At the r²SCAN level, Y2TiTaSi2 (P-4m2) shows a D(EF) with spin-orbit interaction of 0.56 per eV per atom and a cohesive energy Ec including the spin-orbit interaction of 5.63 eV atom⁻¹.

At the r²SCAN level, hexagonal Th₇Ir₃ (#186) shows a D(EF) with spin-orbit interaction of 1.07 per eV per atom.

According to r²SCAN, rhombohedral CaPd₄GaSn₂ (#166) has a D(EF) with spin-orbit interaction of 0.38 per eV per atom.

According to r²SCAN, tetragonal Hf₄ZrN₄ (#87) has a D(EF) with spin-orbit interaction of 0.41 per eV per atom and a cohesive energy Ec including the spin-orbit interaction of 7.15 eV atom⁻¹.

At the r²SCAN level, tetragonal SrAu₄Ge₃ (#123) shows a D(EF) with spin-orbit interaction of 0.34 per eV per atom.

According to r²SCAN, hexagonal La₃HfP₅ (#193) has a D(EF) with spin-orbit interaction of 0.24 per eV per atom and a cohesive energy Ec including the spin-orbit interaction of 5.29 eV atom⁻¹.

At the r²SCAN level, monoclinic Ca₃Ir₂Sn₄ (#12) shows a D(EF) with spin-orbit interaction of 0.42 per eV per atom.

According to r²SCAN, rhombohedral Sc₄PtAgAu₂ (#166) has a D(EF) with spin-orbit interaction of 0.66 per eV per atom.

According to r²SCAN, trigonal BaCaAu₂Al₂ (#164) has a D(EF) with spin-orbit interaction of 0.73 per eV per atom.

At the r²SCAN level, Ni5SnGe (P4/mmm) shows a D(EF) with spin-orbit interaction of 0.20 per eV per atom.

At the r²SCAN level, Hf3FeAl3Si2 (P-62m) shows a D(EF) with spin-orbit interaction of 0.52 per eV per atom and a cohesive energy Ec including the spin-orbit interaction of 5.31 eV atom⁻¹.

At the r²SCAN level, Nb2Fe3Ir (P63/mmc) shows a D(EF) with spin-orbit interaction of 0.89 per eV per atom and a cohesive energy Ec including the spin-orbit interaction of 5.70 eV atom⁻¹.